DFT results

Formula  Symmetry  Case  Functional  Remark  Result
Cd on In's site in free-standing monolayer InSe  -  -  HSE06  such values missed their lab check  ε(+/0) − Ev 0.67 eV; Ec − ε(+/0) 1.60 eV; ε(+1/0) − E_vac -5.77 eV; ε(0/−) − Ev 1.00 eV; Ec − ε(0/−) 1.27 eV; ε(0/-1) − E_vac -5.44 eV
B-Nb2O5  C2/c  F on O's site, on the 8f site with 2 Nb neighbours at a mean 1.94 Å  DD-RSH-CAM  this method missed its lab check  ε(+/0) − Ev 4.27 eV; Ec − ε(+/0) 0.70 eV
oxygen interstitial in low-density a-InGaZnO4 with a density of 5.53 g cm⁻³  -  at a site where it rests at charge 0 as a peroxide ion, with O bonded to Zn at 2.00 Å, In at 2.12 Å, Zn at 2.35 Å, In at 2.64 Å, and O bonded to In at 2.09 Å  HSE06  a learned potential made the glass; not checked against measurements, and a related check on crystals missed; one site in one model  ε(0/2−) − Ev 1.01 eV
Si2N2O  Cmc21, orthorhombic  Zn-on-Si substitution (ZnSi), net magnetization 1 μB (q = -1), 0 μB (q = -2)  r²SCAN  this method missed its lab check  ε(−/2−) − Ev 1.45 eV; Ec − ε(−/2−) 4.18 eV
cubic SrTiO3  Pm-3m  As on O's site  DD-RSH-CAM  this method missed its lab check  ε(3+/+) − Ev 3.01 eV; Ec − ε(3+/+) 1.25 eV; ε(+/−) − Ev 3.15 eV; Ec − ε(+/−) 1.12 eV
cubic Y2O3  Ia-3  Pt on Y's site, on the 24d site with 6 O neighbours at a mean 2.28 Å  HSE06  spin-orbit coupling matters here, and is left out; less sure for a partly filled d or f shell; the host's gap may be too narrow  ε(2+/+) − Ev 0.98 eV; Ec − ε(2+/+) 4.67 eV; ε(−/3−) − Ev 3.88 eV; Ec − ε(−/3−) 1.77 eV
free-standing puckered SnS ML with Sn at one S site  -  -  r2SCAN+rVV10  the same atoms are lower as another defect; an unsure charge correction; such values missed their lab check  ε(2+/+) − Ev 0.31 eV; Ec − ε(2+/+) 1.56 eV; ε(+2/+1) − E_vac -4.64 eV
HfZrO4  Pc  Al on Zr's site next to C on O's site, an ordered alloy, in its lowest form at each charge  r²SCAN  not checked against measurements  ε(3+/0) − Ev 2.52 eV; ∂(ε(+3/0) − E_VBM)/∂P 1 meV/GPa; shift per unit pressure of the (+3/0) trap depth measured from the conduction band edge, EC − ET 12 meV/GPa